First-principles data

- In2SbI, 2D form: PBE (remark: doubtful) ionization energy 4.79 eV
- ordered Hf0.75Zr0.25Se2, 2D form: HSE06 ionization energy 6.12 eV
- In4AlP4Sb (space group Cm, monoclinic): MACE-MPA-0 (machine-learned potential) formation energy -0.25 eV/atom
- MgGeN2 (magnesium germanium nitride) (space group P3m1, trigonal), (11-20) facet, thickness t = 16.0 Å: PBE ionization energy 4.59 eV
- Sr3CaPd4In2 (space group P1): r2SCAN mean distance from Ca to its 15 nearest neighbours 3.509 Å
- Y3GaAlN5 (space group Cm, monoclinic): PET-MAD-S 1.6 (machine-learned potential) formation energy -1.38 eV/atom
- Cd2NF (space group R-3m): PBEsol+D3(BJ) density of states within about 0.2 eV of the Fermi level 0.158 states/eV per atom, mean Fermi velocity 2.334 10⁵ m/s
- YCBr (space group C2/m, monoclinic), 2D form, 2 ML: r2SCAN+rVV10 density of states within about 0.2 eV of the Fermi level 0.252 states/eV per atom